Calculated properties

At the r²SCAN on r²SCAN+rVV10 geometries level, a surface O atom (bonded to Si, and to Ru of the adsorbate; 0.4 Å below the adsorbate-free surface's top heavy atom) beside the adsorbed product of the step O-Ru(C5H5)* + HCOOH → O-Ru(O2CH)* + CpH (earlier: RuCp2 binds at O-H and loses Cp as CpH) on (101) face of alpha-cristobalite SiO2 carrying 4.9 hydroxyls per square nanometre as single silanols (coverage 0.61 per nm²) (remark: the product may have lower forms) shows a Bader charge on O in the ground state of -1.35 e and a net Bader charge of the core-ionized oxygen atom, core-hole charge included of -0.81 e.
According to r²SCAN, the Zn_Ga–S_O complex in β-Ga2O3 in C2/m (charge -1, on the O site with 3 Ga at 1.84 to 1.94 Å and the Ga site with 4 O at 1.84 to 1.87 Å) has an average Bader charge of 3 O atoms 2.4 Å from the defect center of -1.29 e, an average Bader charge of 2 Ga atoms 2.9 Å from the defect center of 1.87 e, an average Bader charge of 2 O atoms 3.0 Å from the defect center of -1.30 e, an average Bader charge of 2 Ga atoms 3.1 Å from the defect center of 1.91 e, an average Bader charge of 2 Ga atoms 3.7 Å from the defect center of 1.91 e and an average Bader charge of 3 O atoms 3.8 Å from the defect center of -1.31 e.
According to r²SCAN on r²SCAN+rVV10 geometries, an O atom (bonded to H and C, and to Mg of the surface; donating an H bond to O) of intact adsorbed iPrOH on bare (100) face of MgO (coverage 0.71 per nm²) has a Bader charge on O in the ground state of -1.25 e, a net Bader charge of the core-ionized oxygen atom, core-hole charge included of -0.81 e and a number of electrons gained by the adsorbate on core-hole formation from Bader analysis, which overestimates the charge transfer of 0.15.
According to r²SCAN on r²SCAN+rVV10 geometries, a surface O atom (bonded to H and 2 Ti; 0.8 Å below the adsorbate-free surface's top heavy atom) beside intact adsorbed EtCOOH on OH-terminated anatase TiO2(001) (4.7 terminal OH nm⁻²) (coverage 0.78 per nm²) (remark: the real surface's full reconstruction is left out) has a Bader charge on O in the ground state of -1.26 e and a net Bader charge of the core-ionized oxygen atom, core-hole charge included of -0.80 e.
According to r²SCAN, the Nb_Hf–Al_Hf complex in baddeleyite-type HfO2 (charge 0) has a Bader charge of one O atom 1.0 Å from the defect center of -1.33 e, a Bader charge of one O atom 1.7 Å from the defect center of -1.23 e, a Bader charge of one O atom 2.4 Å from the defect center of -1.43 e, a Bader charge of one O atom 2.5 Å from the defect center of -1.23 e, a Bader charge of one O atom 2.7 Å from the defect center of -1.43 e and a net Bader charge of one oxygen atom located 2.9 Å from the center of the defect, for the lower-valued of 2 kinds of site there of -1.39 e.
At the r²SCAN on r²SCAN+rVV10 geometries level, a surface O atom (bonded to Zn, and to B of the adsorbate; accepting an H bond from O; 0.5 Å above the adsorbate-free surface's top heavy atom) beside intact adsorbed BCl3 on hydroxylated (0001) slab of wurtzite ZnO (bridging OH: 5.6 nm⁻²) (coverage 0.92 per nm²) (remark: the slab has an unscreened polarization field; at best metastable, as a reacted form is lower; a bond of the surface opens) shows a Bader charge on O in the ground state of -1.49 e and a net Bader charge of the core-ionized oxygen atom, core-hole charge included of -0.89 e.
According to r²SCAN on r²SCAN+rVV10 geometries, an O atom (in C5HF6O2; bonded to C, and to Y of the surface; one of 2 alike) of reacted hexafluoroacetylacetone (enol) (split into C5HF6O2 (on Y) and H (on O)) on hydroxylated (111) surface of bixbyite-type Y2O3 with a bridging OH coverage of 3.1 nm⁻² (coverage 0.52 per nm²) (remark: other products may be lower) has a Bader charge on O in the ground state of -1.22 e and a spread of the O 1s initial-state shifts across like atoms (highest minus lowest) of 0.09 eV.
According to r²SCAN on r²SCAN+rVV10 geometries, an O atom (bonded to C and Si; accepting an H bond from O) of intact adsorbed SiPh(OMe)3 on a-Al2O3 with OH coverage of 7.2 nm⁻² (coverage 0.45 per nm²) (remark: one small patch, and a learned potential made the glass; the surface is metastable, as it has a lower form) has a Bader charge on O in the ground state of -1.38 e, a net Bader charge of the core-ionized oxygen atom, core-hole charge included of -0.78 e and a number of electrons gained by the adsorbate on core-hole formation from Bader analysis, which overestimates the charge transfer of 0.09.
According to r²SCAN, the H_i–Ta_Hf complex in ordered Hf0.5Zr0.5O2 in Pc (polar orthorhombic phase, Hf and Zr in alternate (001) planes, charge 0) has an average Bader charge of 3 O atoms 1.9 Å from the defect center of -1.29 e, a Bader charge of one O atom 2.0 Å from the defect center of -1.31 e, a Bader charge of one Zr atom 2.6 Å from the defect center of 2.64 e, a Bader charge of one O atom 2.8 Å from the defect center of -1.32 e, an average Bader charge of 3 O atoms 2.9 Å from the defect center of -1.31 e and a Bader charge of one Zr atom 2.9 Å from the defect center of 2.67 e.
According to r²SCAN on r²SCAN+rVV10 geometries, an O atom (in CO; bonded to C) of the adsorbed product of the step CoCp(CO)2 → Co(C5H5)(CO)* + CO* on pristine Cu(111) (coverage 1.14 per nm²) (remark: not fully relaxed in its magnetic state; the product may have lower forms) has a Bader charge on O in the ground state of -1.11 e, a net Bader charge of the core-ionized oxygen atom, core-hole charge included of -0.74 e and a number of electrons gained by the adsorbate on core-hole formation from Bader analysis, which overestimates the charge transfer of 1.02.
According to r²SCAN, Y on La's site next to Y on La's site in hexagonal La2O3 in P-3m1 (charge 0, atom: O with 2 Y at 2.24 to 2.33 Å and 2 La at 2.35 Å, 2.2 Å from the defect) has a ground-state Bader charge of O of -1.39 e and a Bader charge difference Δq of O (defective minus pristine crystal) of -0.03 e.
According to r²SCAN on r²SCAN+rVV10 geometries, an O atom (bonded to C; O-C 1.13 Å) of intact adsorbed Mo(CO)6 on bare β-Si3N4 (0001) surface (coverage 0.67 per nm²) (remark: the surface is metastable, as it has a lower form; at best metastable, as a reacted form is lower) has a Bader charge on O in the ground state of -1.10 e.